Calculated properties

compound & symmetry & functional & K$_0$ [GPa] \\
\hline
TiPdAl & P$\bar{6}$2m, No. 189 & MACE-MPA-0 (machine-learned potential) & 129 \\
Zr$_3$PdZn$_2$ & P4/mmm, No. 123 & r2SCAN & 123 \\
YScCS & R3m & PET-OMat-S (machine-learned potential) & 110 \\
NbPt & Pmma & PET-OMAD-S (machine-learned potential) & 225 \\